At the r2SCAN+rVV10 level, orthorhombic Al2AgKS4 in No. 61 shows a calculated electronic band gap of 2.74 eV.